{"compound": "ordered Hf0.5Zr0.5O2", "space_group": "Pc", "system": "substitutional Co impurity at the Hf site, polar orthorhombic phase, Hf and Zr in alternate (001) planes, charge -3, spin 1, about C1 symmetry, nucleus: O with 1 Hf at 1.98 Å, 1 Zr at 2.04 Å and 1 Co at 2.09 Å, 2.09 Å from the atom with the most spin", "method": "DD-PBE0 on HSE06 geometries", "isotropic ¹⁷O HFCC [MHz]": -13.1, "anisotropic ¹⁷O hyperfine coupling constant b (A∥ = a + 2b) [MHz]": -1.98, "e²qQ/h for ¹⁷O [MHz]": -1.80, "Voronoi atomic spin population ρ [electrons]": 0.012}
{"compound": "Co at the (21-31) twin boundary in hcp Ru", "system": "substituting for Ru, 1.07 solute atoms per nm²", "method": "r2SCAN meta-GGA", "remark": "the functionals differ on the solute's moment", "m_Co, magnetic moment of the Co solute [Bohr magnetons]": 1.56}
{"compound": "Pt(111), with a quarter layer of O in fcc hollows (2×2)", "system": "recoil ejection of O from the surface, momentum imparted along the outward normal to the topmost atom, O, held to the surface by 3 O-Pt bonds, 1.07 nm² surface cell at 0 K", "method": "PBEsol on r2SCAN geometries", "remark": "the same calculation in r2SCAN missed its lab check on differences between elements' cohesive energies", "energy cost of removing a neutral oxygen atom with all atomic positions fixed [eV]": 5.00}
{"compound": "gaseous GaFI", "system": "name: fluoroiodogallium", "method": "binary-encounter-Bethe (BEB) theory on G0W0 levels//ωB97X-D3(BJ)", "remark": "this method missed its lab check", "maximum total electron-impact ionization cross section [Å²]": 9.37}
{"compound": "In-Ga-Zn oxide (amorphous, 1:4:1 metal atomic ratio)", "system": "O atom (neighbours Ga at 1.81 Å (which has 4 O), Zn at 1.98 Å (4 O), In at 2.08 Å (5 O)), pristine structure from quench run 4, 1 eV line broadening, absolute energy scale set by the measured peak of ZnO", "method": "r2SCAN with a full core hole", "remark": "such values missed their lab check; a learned potential made the glass", "E_onset (O K-edge, σ = 0.25 Mb) [eV]": 531.95, "O K-edge absorption centroid position in the 528–548 eV window [eV]": 538.81, "position of the 1st of 3 absorption peaks at the O K edge [eV]": 533.4, "energy of the 2nd of 3 maxima in the oxygen K-edge X-ray absorption spectrum [eV]": 538.7, "energy of the 3rd of 3 peaks in the O K-edge XAS spectrum [eV]": 543.9}
{"compound": "bare Ag(111) substrate", "system": "ordered monolayer of the phosphonic acid C11H26NO3P (R-PO(OH)2 → RPO3H* + ½ H2, R = 11-aminoundecyl), coverage 3.97 molecules nm⁻², 2 per surface cell", "method": "BEEF-vdW on rev-vdW-DF2 geometries", "remark": "this kind of calculation missed its lab check; such changes were mostly too negative", "work function change upon coating [eV]": -0.87}
{"compound": "cleavage of the Si–O bond in the Ga silicate model cluster Si(OH)3-OGa(OH)2(H2O) by aqueous HF2⁻", "system": "3 additional H2O treated explicitly, etchant at 1 mol dm⁻³, associative route as a second alternative to the lowest found", "method": "r2SCAN-D4/SMD//B3LYP-D4", "remark": "this method missed its lab check; the metal has fewer neighbors than in many solids, so may react far more easily than its film; the metal may hold too few waters; forms with a further bridge, which can be much lower, were left out", "Δ‡G at 25 °C (greatest increase from the reactants or any preceding local minimum) [kJ mol⁻¹]": 54.8}
{"compound": "alpha-cristobalite SiO2 (101) surface, single silanol coverage 4.9 /nm²", "system": "reaction O-Co(C5H5)* + H2O2 → O-Co(OOH)* + CpH (co-reactant's ligand exchange; following O-H* + CoCp2 → O-Co(C5H5)* + CpH; the grafted Co is bonded to one O and one OH of the surface), 1.63 nm² surface cell", "method": "transition-state theory on HSE06-D3(BJ)//r2SCAN+rVV10", "remark": "r2SCAN+rVV10 missed its lab check on barriers; a lower path may exist; a spin crossing wasn't calculated; the products lie above the transition state; the reference surface isn't in its lowest form; the reference surface relaxed to a lower form; the surface rearranged as it relaxed", "log10 of the surface reaction rate constant in s⁻¹, starting from the adsorbed state, at 300 °C": 9.5, "log10 of the surface reaction rate constant in s⁻¹, starting from the adsorbed state, at 400 °C": 10.2}
{"compound": "a-GaZnO (Ga:Zn = 2:1)", "system": "Ga atom (with a share of the trapped electrons; neighbours O at 1.90, 1.98, 2.03 and 2.18 Å; nearest metal Ga at 2.53 Å; 1.55 Å from the defect) at an O vacancy with one H 2.6 Å away (charge -1; as H on metal; the missing O was bonded to 3 Ga; the metals nearest to the vacant site are Ga at 1.4 Å, Ga at 1.6 Å, Ga at 2.2 Å, Ga at 3.4 Å and Zn at 3.4 Å)", "method": "r2SCAN meta-GGA", "remark": "such values missed their lab check; a learned potential made the glass; metals trap two of the electrons", "C_Q(⁷¹Ga) [MHz]": -17.8, "electric field gradient asymmetry parameter": 0.49}
{"compound": "gaseous BCl3(NHMe2)", "system": "name: trichloro(dimethylamine)boron", "method": "binary-encounter-Bethe (BEB) theory on G0W0 levels//ωB97X-D3(BJ)", "remark": "this method missed its lab check", "maximum total electron-impact ionization cross section [Å²]": 20.8}
{"compound": "interstitial C near the interface of nitrided SiO2 on the polar faces of 4H-SiC", "system": "1.8 Å into the amorphous SiO2 from interface 1, the Si face, (0001), of 4H-SiC against nitrided SiO2, bonded to 1 C + 1 H at charge +2, bonded to 1 C + 2 Si at charge -2, Fermi level at the VBM of 4H-SiC, against graphite", "method": "HSE06 hybrid DFT", "remark": "one site in one model; not converged with the cell's size; not checked against measurements", "formation energy of the -2 charge state [eV]": 6.86}
{"compound": "bare monoclinic HfO2(001)", "system": "ordered monolayer of the carboxylic acid C7H5F9O2 (R-COOH → RCOO* + H*, R = 1H,1H,2H,2H-perfluorohexyl, H* on a surface anion)", "method": "rev-vdW-DF2", "remark": "this kind of calculation missed its lab check; at one density or more, includes a rearrangement of the surface", "molecular areal density of lowest energy per molecule (candidates 1.9, 2.53 and 3.79) [molecules/nm²]": 1.90}
{"compound": "wet-etch step in which H3PO4 in water breaks the Si-C bond of the SiC or SiCO model cluster SiF3-CH2SiH3", "system": "associative pathway, 3 additional explicit waters, etchant concentration 1 mol/L", "method": "PBE0-D3(BJ)/SMD//B3LYP-D4", "remark": "this method missed its lab check", "Δ‡G at 25 °C (greatest increase from the reactants or any preceding local minimum) [kJ mol⁻¹]": 148.6, "log10 of the Eyring rate constant per bond (s⁻¹) at 25 °C and 1 M etchant": -13.2}
{"compound": "surface-hydroxylated α-Al2O3(0001) with bridge-bonded OH at an areal density of 15.3 nm⁻²", "system": "band of the antisymmetric Mo-O stretch of O bonded to two Al and Mo (mixed with the skeletal bend at Al bonded to six O; one mode per cell) at the reacting site before the step O-H* + (O)2MoF4* → (O)3MoF3* + HF (earlier: MoF6 binds at O-H and loses F as HF, then the grafted group loses F as HF to another O-H), cell area 1.4 nm²", "method": "DFT (PBEsol)", "remark": "such values missed their lab check in r2SCAN+rVV10; less sure, as it couples to atoms that were held", "harmonic frequency [cm-1]": 726}
{"compound": "Si(100)-(2×1), with one H on each dimer atom", "system": "one impact of a neutral 50 eV Ar atom, incident along the normal, on a line that passes 0.35 Å from H 1.4 Å above the top and 0.28 Å from Si at the top, slab at 0 K, depths below the host's highest atom, negative above it", "method": "r2SCAN molecular dynamics", "remark": "one trajectory, not a mean", "potential energy gain after 0.8 fs [eV]": 0.00, "potential energy gain after 5 fs [eV]": 0.15, "potential energy gain after 9.2 fs [eV]": 1.18, "potential energy gain after 13.5 fs [eV]": 4.47, "potential energy gain after 18 fs [eV]": 5.53, "potential energy gain after 23.1 fs [eV]": 17.43}
{"compound": "reaction NiCp(NO)* → Ni(Cp)* + NO* on Si-terminated NiSi2(111) precovered with 7.8 H per nm²", "system": "surface cell area 1.15 nm²", "method": "harmonic transition-state theory on RPBE//rev-vdW-DF2", "remark": "the layer rearranges into a higher form than its reference, and a lower one may exist; may be too fast, as any rise to the separated fragments isn't counted", "log10(reaction probability per collision from the gas) at 300 °C, site blocking by the layer ignored": -18.9}
{"compound": "SiH4 adsorbed on Si-terminated CoSi2(111) precovered with 2.7 Me-amd per nm²", "system": "1.49 nm² cell, Me-amd: N,N'-dimethylacetamidinate", "method": "optB88-vdW//rev-vdW-DF2", "remark": "the same calculation in rev-vdW-DF2 missed its lab check on clean surfaces; the layer rearranges into a lower form than its reference; the layer has a lower arrangement that the search missed", "adsorption energy E_ads (negative = bound) [eV]": -0.52}
{"compound": "zircon (ZrSiO4)", "system": "substitutional N impurity at the O site neighboring a substitutional N impurity at the O site, charge -1, spin 1/2, about C1 symmetry, nucleus: Zr with 7 O at 2.13 to 2.30 Å and 1 N at 2.16 Å, 2.16 Å from the atom with the most spin", "method": "HSE06 hybrid DFT", "remark": "this charge is never the stable one; the sign means little, as η is near 1", "quadrupolar coupling constant of ⁹¹Zr [MHz]": -28.7, "asymmetry parameter η": 0.93}
{"compound": "a-InZnO (In:Zn = 1:5)", "system": "O atom (bonded to 1 In and 3 Zn; 3.44 Å from the defect) at interstitial H (charge -1; as a hydroxyl; nearest metals Zn at 2.4 Å, Zn at 2.4 Å, Zn at 2.7 Å, Zn at 2.7 Å and Zn at 3.0 Å)", "method": "r2SCAN meta-GGA", "remark": "such values missed their lab check; a learned potential made the glass; it may ionize in a larger cell; metals trap two of the electrons, and in HSE06 such forms are almost never as stable as charge +1; includes a lasting rearrangement of the glass", "NQCC C_Q for ¹⁷O [MHz]": 2.61, "electric field gradient asymmetry parameter": 0.83}
{"compound": "polar orthorhombic (Pca21) Hf0.5Zr0.5O2 with Be on 3.12% of the cation sites and compensating vacancies on 1.56% of the O sites", "system": "(001) film at -2% biaxial strain, one quasi-random Zr16Hf15BeO63 cell, uniform polarization reversal with the polar and spacer layers swapping roles", "method": "DFT (PBEsol)", "remark": "not checked against measurements", "polarization reversal barrier [meV per formula unit]": 52.8, "relative energy of the reversed state (initial state = 0, dopants not redistributed) [meV per formula unit]": 13.5, "switched charge density along c divided by two (Ps) [μC/cm2]": 53.5}
{"compound": "bare wurtzite ZnO(10-10)", "system": "ordered monolayer of the phosphonic acid C11H23O3P (R-PO(OH)2 → RPO3H* + H*, R = undec-10-enyl, H* on a surface anion)", "method": "rev-vdW-DF2", "remark": "this kind of calculation missed its lab check; at one density or more, a proton has passed between the heads, so the equation gives their average form; at one density or more, protons moved, so the layer isn't quite the equation's product", "molecular areal density of lowest energy per molecule (candidates 2.39, 2.98 and 3.98) [molecules/nm²]": 2.98}
{"compound": "near-interface H interstitial in SiO2/Si(110)", "system": "0.3 Å into Si from interface 1, q=+1 bonding 1 Si, q=-1 bonding 1 Si, EF at VBM(Si), H2 molecule reservoir", "method": "r2SCAN meta-GGA", "remark": "one site in one model; its rebonding leaves an atom further out short of a bond; not checked against measurements", "formation energy of the 0 charge state [eV]": 1.40}
{"compound": "gas-phase protolysis TiH(CH3)Cp2 + H2 → TiH2Cp2 + CH4", "method": "PBE0-D3(BJ)//ωB97X-D3(BJ)", "remark": "the same calculation in ωB97M-V missed its lab check on activation energies; part of the path wasn't followed, so the barrier may be higher", "enthalpy of activation at 298 K (singlet pathway, from separated reactants) [kJ mol⁻¹]": 19.6}
{"compound": "an N dangling bond (backed by two Si) with added F near the interface of Si3N4 on the polar faces of Al0.25Ga0.75N", "system": "1.8 Å into the amorphous Si3N4 from interface 2, the N face, (000-1), of Al0.25Ga0.75N against Si3N4", "method": "HSE06 hybrid DFT", "remark": "one site in one model; the passivant doesn't stay bonded at the defect; the defect moves or rebonds away from this site", "M_tot (spin) for charge state -2 [Bohr magnetons]": 0.00, "closest-neighbor bond length of the F atom, to Si, charge state -2 [Å]": 1.717, "IAO partial charge on F (charge state -2) [e]": -0.54}
{"compound": "amorphous In-Ga oxide (In:Ga = 1:2)", "system": "O atom (bonded to 1 In and 2 Ga; 2.71 Å from the defect) at an O vacancy holding one H (charge +1; as H on metal; the missing O was bonded to 3 Ga; nearest metals Ga at 1.6 Å, Ga at 2.8 Å, Ga at 2.9 Å, In at 3.1 Å and Ga at 3.5 Å)", "method": "r2SCAN meta-GGA", "remark": "not checked against measurements; a learned potential made the glass; without the cell's charged background, about 0.2 eV higher per unit of positive charge; with the core hole its sign may differ", "initial-state O 1s core-level shift (CLS) from the mean O binding energy in the defect-free film [eV]": -0.07, "initial-state O 1s core-level binding energy shift relative to the same atom in the defect-free structure [eV]": -0.23}
{"compound": "amorphous HfOF2 model", "system": "reaction Hf(acac)* + F* + Sn(acac)2(g) → Hf(acac)2* + SnF(acac)(g) at a top Hf atom (originally bonded to 6 F), 1.39 nm² surface cell", "method": "RPBE//r2SCAN+rVV10", "remark": "not checked against measurements; a state may be metastable; one site of one small amorphous model", "ΔE_uptake of the ligand [eV]": 0.54}
{"compound": "β-Si3N4(0001) with 6.0 NH2 and 6.0 NH per nm²", "system": "band of the N-H stretch of weakly hydrogen-bonded NH bonded to Ru and Si (one mode per cell) at the reacting site after the step N-H* + RuCp2 → N-Ru(C5H5)* + CpH, 1.5 nm² cell", "method": "rev-vdW-DF2", "remark": "the product may have lower forms", "mean bond length ⟨r⟩ of the stretching bonds [Å]": 1.021}
{"compound": "TaB2", "space_group": "P6/mmm", "system": "C hopping between interstitial positions", "method": "RPBE on rescaled r2SCAN geometries", "remark": "not checked against measurements; the real crystal is probably full of vacancies, unlike this ideal one", "activation barrier for 3D migration neglecting zero-point vibrational energy [eV]": 0.83, "energy barrier to diffusion in 3D with zero-point vibrational energy from r2SCAN [eV]": 0.78}
{"compound": "Al3Ta", "space_group": "I4/mmm", "system": "antisite–interstitial pair (Ta_Al + Al_i), energetically most favorable configuration among those sampled, TiAl3 prototype, Strukturbericht D0_22", "method": "PBEsol + dilute-defect thermodynamics with r2SCAN vibrations", "remark": "not checked against measurements", "log₁₀ of the thermal-equilibrium defect concentration per lattice site at 400 °C at exact stoichiometry": -36.2, "log10 of the equilibrium defect site fraction (per lattice site) at 400 °C, 0.2 at.% Al excess": -42.7, "log10 of the equilibrium defect site fraction (per lattice site) at 400 °C, 0.2 at.% Ta excess": -31.3}
{"compound": "a bilayer of GaSe-type GaInSe2 (Se-In-Ga-Se from the bottom) on ZrSe2 midway between AbC AbbA and AbC BccB stacking", "system": "sites lettered from the bottom, anions in capitals, strained to a common lattice", "method": "rev-vdW-DF2", "remark": "not checked against measurements", "electrostatic potential step Δφ across the slab (vacuum above minus below) [mV]": 292.5}
{"compound": "N2O adsorbed on a bare GaAs(110) slab", "system": "adsorbed without dissociation, 0.74/nm²", "method": "r2SCAN+rVV10", "remark": "this method missed its lab check; at best metastable, as a reacted form is lower in r2SCAN+rVV10", "adsorption energy (negative if bound) [eV]": -0.33}
{"compound": "oxygen vacancy near the a-ZrO2/a-Al2O3 interface", "system": "site in the amorphous ZrO2 film, 2.0 Å off interface 1, CN = 3 (Zr)", "method": "HISS", "remark": "one site in one model; a metastable level in HSE06; the glass itself may hold the carrier; the defect moves or rebonds away from this site; a nearby site is lower; a lower state of another sort isn't counted; not converged with the cell's size; a lower structure may be missing; the same calculation in HSE06 missed its lab check", "+2/+1 trap level above the valence band edge of amorphous ZrO2 [eV]": 5.08}